C on O's site next to Y on Hf's site in HfZrO4 (Pc) (polar orthorhombic phase, Hf and Zr in alternate (001) planes, charge 0, spin 1/2, on the O site with 2 Hf and 2 Zr at a mean 2.19 Å, about C1 symmetry, nucleus: Zr with 7 O at 1.99 to 2.28 Å, 4.54 Å from the atom with the most spin) was studied in r2SCAN on HSE06 geometries (remark: this charge is never the stable one; the isotropic part lacks core polarization; in a test radical the isotropic part was over 25% off the all-electron value), where its ⁹¹Zr anisotropic hyperfine coupling constant b (A∥ = a + 2b) equals -0.99 MHz.